Computed values

1. α-NbO2 (I41/a), S on O's site, on the 16f site with 3 Nb neighbours at a mean 2.04 Å: HSE06 (remark: this charge state isn't settled) minimum S–Nb interatomic distance in charge state +2 2.34 angstrom, off-center distance of the S dopant, charge state +2 0.12 angstrom, minimum S–Nb interatomic distance in charge state 0 2.35 angstrom, off-center distance of the S dopant, charge state 0 0.12 angstrom